DFT results

compound, system, functional, remark, d_I-Si [Å], length of the I-Al bond to the substrate [Å], height above the topmost non-hydrogen atom of the adsorbate-free surface [Å]
clean (10-10)-oriented AlN surface, "I atom (bonded to Si, and to Al of the surface) of intact adsorbed SiH2I2, coverage 1.08 per nm²", r²SCAN+rVV10, "at best metastable, as a reacted form is lower", 2.84, 2.66, 2.5